Computed values

formula & symmetry & system & method & remark & result \\
\hline
SrLaAl3O7 & Cmm2 & interstitial Cl & r2SCAN, against HSE06's band edges & - & E_C − E_D 4.42 eV; depth ΔE of the deepest defect level from the closer of E_c and E_v 1.68 eV; acceptor ionization energy ΔE_A from the valence band edge 1.68 eV \\
protoenstatite (magnesium metasilicate) & - & nitrogen in an interstitial position (N_i) & r2SCAN, against HSE06's band edges & - & E_C − E_D 4.61 eV; acceptor ionization energy ΔE_A from the valence band edge 3.34 eV; depth ΔE of the deepest defect level from the closer of E_c and E_v 3.29 eV \\
magnesium heptaboride (MgB7) & No. 74 & aluminum in an interstitial position (Al_i) & a hydrogen-like model (on r2SCAN's band mass) & a hydrogen-like estimate & E_C − E_D 0.01 eV \\
MgGeSb2 & No. 122 & palladium incorporated on the germanium sublattice (Pd_Ge) & r2SCAN+rVV10, against HSE06's band edges & - & E_C − E_D 0.82 eV; acceptor ionization energy ΔE_A from the valence band edge 0.39 eV; depth ΔE of the deepest defect level from the closer of E_c and E_v 0.39 eV \\
2H-tungsten disulfide & No. 194 & rhodium incorporated on the tungsten sublattice (Rh_W) & r2SCAN+rVV10, against HSE06's band edges & - & E_C − E_D 1.50 eV; acceptor ionization energy ΔE_A from the valence band edge 0.82 eV; depth ΔE of the deepest defect level from the closer of E_c and E_v 0.76 eV \\
Cu3VS4 & No. 215 & nickel incorporated on the copper sublattice (Ni_Cu) & r2SCAN, against HSE06's band edges & - & E_C − E_D 1.62 eV; acceptor ionization energy ΔE_A from the valence band edge 1.25 eV; depth ΔE of the deepest defect level from the closer of E_c and E_v 0.79 eV; acceptor-related photoluminescence band maximum ħω_max 1.19 eV; classical energy barrier to non-radiative capture at the defect 5.68 eV \\
MgGeTeO6 & No. 163 & manganese incorporated on the magnesium sublattice (Mn_Mg) & r2SCAN, against HSE06's band edges & - & E_C − E_D 2.61 eV; depth ΔE of the deepest defect level from the closer of E_c and E_v 2.12 eV \\
W2NCl9 & No. 14 & sulfur in an interstitial position (S_i) & r2SCAN+rVV10, against HSE06's band edges & - & E_C − E_D 1.26 eV; depth ΔE of the deepest defect level from the closer of E_c and E_v 1.22 eV \\
Bi4SiSe7 & No. 164 & magnesium in an interstitial position (Mg_i) & a hydrogen-like model (on r2SCAN+rVV10's band mass) & a hydrogen-like estimate & E_C − E_D 0.00 eV; depth ΔE of the deepest defect level from the closer of E_c and E_v 0.00 eV \\
K2NiF4-type dicalcium silicate & - & arsenic in an interstitial position (As_i) & r2SCAN, against HSE06's band edges & - & E_C − E_D 3.51 eV; acceptor ionization energy ΔE_A from the valence band edge 2.92 eV; depth ΔE of the deepest defect level from the closer of E_c and E_v 2.92 eV \\
c-zirconium(IV) nitride & - & sulfur incorporated on the nitrogen sublattice (S_N) & a hydrogen-like model (on r2SCAN's band mass) & a hydrogen-like estimate & E_C − E_D 0.00 eV; depth ΔE of the deepest defect level from the closer of E_c and E_v 0.00 eV \\
Na3LiHf2S6 & No. 12 & vanadium incorporated on the hafnium sublattice & r2SCAN, against HSE06's band edges & - & E_C − E_D 2.26 eV; acceptor ionization energy ΔE_A from the valence band edge 1.21 eV; depth ΔE of the deepest defect level from the closer of E_c and E_v 1.21 eV \\
La2MgO2Se2 & No. 115 & phosphorus incorporated on the selenium sublattice (P_Se) & r2SCAN, against HSE06's band edges & - & E_C − E_D 2.53 eV; acceptor ionization energy ΔE_A from the valence band edge 1.45 eV; depth ΔE of the deepest defect level from the closer of E_c and E_v 1.45 eV \\
tetragonal perovskite strontium hafnate & - & cobalt in an interstitial position (Co_i) & r2SCAN, against HSE06's band edges & - & E_C − E_D 1.53 eV; depth ΔE of the deepest defect level from the closer of E_c and E_v 2.64 eV; acceptor ionization energy ΔE_A from the valence band edge 4.48 eV \\
tungsten trioxide (WO3) & No. 14 & cobalt in an interstitial position (Co_i) & r2SCAN, against HSE06's band edges & - & E_C − E_D 0.39 eV; acceptor ionization energy ΔE_A from the valence band edge 2.91 eV; depth ΔE of the deepest defect level from the closer of E_c and E_v 1.30 eV \\
In3GaSb4 & P-43m & interstitial Na & a hydrogen-like model (on r2SCAN+rVV10's band mass) & a hydrogen-like estimate & E_C − E_D 0.00 eV; depth ΔE of the deepest defect level from the closer of E_c and E_v 0.00 eV \\